DFT results

MgBe2SeS2 (space group Cc), +2.4% uniaxial strain along [001], other dimensions held by hybrid DFT (HSE06) → mean distance to the nearest neighbour 2.186 Å, shortest distance from Mg to its first shell of neighbours 2.426 Å, longest distance from Mg to its first shell of neighbours 2.540 Å
B3As2Sb (space group Imm2) by PET-OMat-S (machine-learned potential) → mean lattice thermal conductivity at 300 K 237.6 W/(m K), mean lattice thermal conductivity at 300 K with a single isotope of each element 280.9 W/(m K)